| Compound | Space group | Theory | Result |
|---|---|---|---|
| NiFe$_{3}$ | P4/mmm, tetragonal | DFT (r2SCAN) | magnetisation 2.27 T; spin polarisation at Fermi level -57 % |
| Mn$_{5}$CrNb$_{2}$B$_{2}$ | P4/mbm, tetragonal | DFT (r2SCAN) | magnetisation 0.58 T; spin polarisation at Fermi level -10 % |
| Cs2CuF4 | I4/mmm | DFT (r2SCAN) | magnetisation 0.068 T |
| IrLa$_{3}$Ge$_{3}$ | C2/m, monoclinic | DFT (r2SCAN) | magnetisation 0.061 T; spin polarisation at Fermi level 8 % |
| MnBr$_{2}$F$_{8}$ | P-1, triclinic | r2SCAN+rVV10 | magnetisation 0.37 T |
| C$_{18}$H$_{28}$CoF$_{6}$O$_{6}$ | P-1, triclinic | r2SCAN+rVV10 | magnetisation 0.067 T |
| Mg$_{3}$EuCs$_{4}$F$_{12}$ | R-3m, rhombohedral | DFT (r2SCAN) | magnetisation 0.23 T |
| PuLiK$_{2}$Br$_{6}$ | P2$_{1}$/c, monoclinic | r2SCAN+U | magnetisation 0.18 T |